DFT results

Calculations on perovskite CaTiO₃ with 4 Ca replaced by Sr and 4 Ti by Hf in a supercell of 8 formula units (one SQS supercell, lattice and ions fully relaxed) with DFT-LDA (remark: not checked against measurements; the perovskite cell's tilts and polarity may come from its cation order) yield an energy relative to 0.5 perovskite CaTiO3 + 0.5 perovskite SrHfO3 of 126.7 meV per formula unit.
Calculations on niobium-doped cubic SrTiO₃ (space group Pm-3m), 6.25% Ti-site substitution, 1.0×10²¹ cm⁻³ (neutral dopants arranged periodically, fixed undoped r2SCAN cell, without spin-orbit interaction) with LAK on r2SCAN geometries (remark: not checked against measurements; forms that distort the whole host were lower) yield a shift on doping of the lowest level into which the valence band edge splits of -0.173 eV, a spectral weight of the lowest level into which the valence band edge splits of 9 %, a shift on doping of the second-lowest level into which the valence band edge splits of -0.060 eV and a spectral weight of the second-lowest level into which the valence band edge splits of 90 %.
Calculations on P substituting for one Si atom at a depth of 3.4 Å in Si/Ti-terminated TiSi(210) (axes labelled so that b < c < a) with r2SCAN+rVV10 on rescaled rev-vdW-DF2 geometries (remark: the same calculation in rev-vdW-DF2 missed its lab check on pure metals) yield a substitution energy (P taken from gaseous PH3 minus 3/2 H2, Si returned to solid Si) of -0.77 eV and a segregation energy (from the like site 5.0 Å deep, negative if this site is favored) of -0.07 eV.
With PBE0-D3(BJ) on r2SCAN+rVV10 geometries, we obtain for the reaction Y-O + HBr → Y-Br + H-O of one molecule with one Y-O bond in Y₂O₃ (amorphous) (for one 2.21 Å bond chosen as representative, with 6 O around the Y under attack and 4 Y around the leaving O, at 100°, 104° and 123° to the bond) (remark: a learned potential made the glass) a theoretical gap of the cell at Γ (before the molecule comes) of 6.05 eV.